DFT results

Compound & Symmetry & Method & Remark & Bulk modulus K [GPa] \\
\hline
Ta12Os3Ru & I4/mmm & PET-OMat-S (machine-learned potential) & - & 230 \\
VFe2C & Pna21 & SevenNet-0 (machine-learned potential) & - & 191 \\
Sc8As3Se4 & C2/m & DFT-PBEsol & - & 85 \\
monoclinic Cu₃La₂O₆Y & #12 & SevenNet-0 (machine-learned potential) & - & 102 \\
rhombohedral Al₃Cu₂Ni₂ & #160 & EAM (force field) & doubtful: it relaxed to a cell whose proportions differ from the given one's by over 8% & 76 \\
monoclinic AgAuTa₁₆ & #12 & DFT-PBEsol & - & 207 \\
cubic CuInSn & #216 & DFT-PBEsol & - & 74 \\
monoclinic Ag₃PtTa & #8 & DFT (r2SCAN) & - & 154 \\
hexagonal B₄C₄Li₃Na & #187 & hybrid DFT (HSE06) & - & 156 \\
monoclinic O₁₀Sn₂TiZn₂Zr & #8 & SevenNet-0 (machine-learned potential) & - & 141 \\
Y3NiZn2 & P2/m & DFT (r2SCAN) & - & 72 \\
orthorhombic B₄HfNb₂ & #71 & DFT-PBEsol & - & 272 \\
orthorhombic AsB₈P₆Sb & #38 & GFN1-xTB (tight binding) & - & 154 \\
orthorhombic AlGa₃Pt₁₀Y₂ & #38 & PET-OMAD-S (machine-learned potential) & - & 181 \\
monoclinic CaO₆Sr₅ & #12 & MACE-MPA-0 (machine-learned potential) & - & 88 \\
rhombohedral Bi₄CdGa₄S & #160 & PET-OMAD-S (machine-learned potential) & - & 42 \\
Sc2Nb2Fe2Si3Ge & Cm & MACE-MPA-0 (machine-learned potential) & - & 148 \\
orthorhombic O₈SiSnSr₄ & #22 & DFT-PBEsol & - & 82 \\
orthorhombic Al₃N₂P & #36 & DFT (r2SCAN) & - & 158 \\
orthorhombic Ga₄LuNi₂Sc & #38 & hybrid DFT (HSE06) & - & 112 \\
rhombohedral AlBi₃Cs₃Ga₂H₃ & #146 & DFT-PBEsol & - & 23 \\
ReIr4 & I4/m & MACE-MPA-0 (machine-learned potential) & - & 400 \\
trigonal Pd₂Pt₇ & #162 & DFT-PBEsol & - & 272 \\
cubic Cs₂H₆NaSc & #225 & WC & - & 20 \\